ordered In₀.₅Ga₀.₅S(010) surface [P2₁/m], thickness t = 5.5 Å; r²SCAN+rVV10; surface energy σ 0.41 J m-2
Ir5 Mo4 V1(110) surface [P4/mmm], thickness t = 7.7 Å; r²SCAN+SOC (remark: doubtful: it includes the strain energy of another functional's geometry); surface energy σ 3.31 J m-2
ordered Hf₀.₇₅Ti₀.₂₅As(11-20) surface [P3m1], thickness t = 9.3 Å; r²SCAN; surface energy σ 1.54 J m-2
Rb2TeO2F4 [C2/m], (110) surface, 5.2 Å film; GGA-PBEsol; surface energy σ 0.18 J m-2
Zr2RuGe2 [P4/mbm], (100) surface, 6.4 Å film; r²SCAN; surface energy σ 2.01 J m-2
Sr2Rh [Fm-3m], (110) surface, 10.2 Å film; optB88-vdW (remark: doubtful: it includes the strain energy of another functional's geometry); surface energy σ 0.82 J m-2
La4YSn3 [I4/mcm], (101) surface, 5.6 Å film; HISS (remark: doubtful: it includes the strain energy of another functional's geometry); surface energy σ 0.89 J m-2
Mg1 Pd6 Zn5(010) surface [Cmmm], thickness t = 6.1 Å; GGA-PBEsol; surface energy σ 1.58 J m-2
Nb5 V1(100) surface [C2/m], thickness t = 9.7 Å; HSE (remark: doubtful: it includes the strain energy of another functional's geometry); surface energy σ 2.19 J m-2
Cr1 Ta3(110) surface [P4/mmm], thickness t = 8.9 Å; HISS+SOC (remark: doubtful: it includes the strain energy of another functional's geometry); surface energy σ 2.95 J m-2
Au5 Mg1 Sr1(100) surface [I-4m2], thickness t = 10.7 Å; rev-vdW-DF2 (remark: doubtful: it includes the strain energy of another functional's geometry); surface energy σ 1.11 J m-2
Hf1 P2 Sc1(11-20) surface [R-3m], thickness t = 12.9 Å; r²SCAN+SOC (remark: doubtful: it includes the strain energy of another functional's geometry); surface energy σ 1.71 J m-2
Al1 Pt5(100) surface [C2/m], thickness t = 17.2 Å; HISS (remark: doubtful: it includes the strain energy of another functional's geometry); surface energy σ 1.72 J m-2
Ti2InGa [P4/mmm], (110) surface, 6.1 Å film; r²SCAN; surface energy σ 1.50 J m-2
BaZnGe [P63/mmc], (11-20) surface, 4.4 Å film; r²SCAN; surface energy σ 0.70 J m-2
Ga2 La1 Pt1(001) surface [Cmcm], thickness t = 8.6 Å; HSE (remark: doubtful: it includes the strain energy of another functional's geometry); surface energy σ 1.29 J m-2
Cd1 Pb3 Se1 Te3(010) surface [Cm], thickness t = 4.4 Å; HSE; surface energy σ 0.13 J m-2
Ru1 Ta1 Ti1 W1(110) surface [P4mm], thickness t = 13.3 Å; r²SCAN+rVV10; surface energy σ 3.31 J m-2
ThCl4 [I41/a], (101) surface, 11.5 Å film; GGA-PBEsol; surface energy σ 0.13 J m-2
Cd1 Mg1 O4 Zn2(100) surface [I-4m2], thickness t = 4.4 Å; GGA-PBEsol; surface energy σ 0.65 J m-2
Hf2 Nb2 Zn1(110) surface [I4/mmm], thickness t = 7.0 Å; GGA-PBEsol; surface energy σ 2.05 J m-2
Au1 Co1 Cu4 Sn6(100) surface [C2/m], thickness t = 12.5 Å; r²SCAN; surface energy σ 1.07 J m-2
Ru3 W1(100) surface [I4/mmm], thickness t = 5.7 Å; GGA-PBEsol; surface energy σ 3.58 J m-2
LaSnO [P4/nmm], (100) surface, 6.1 Å film; HSEsol (remark: doubtful: it includes the strain energy of another functional's geometry); surface energy σ 0.69 J m-2